Li₂TaNbO₆ in R3̄, no. 148, uniaxially strained by -0.75% along [11̄00]
functional: DFT (PBE)
calculated E_gap: 2.80 eV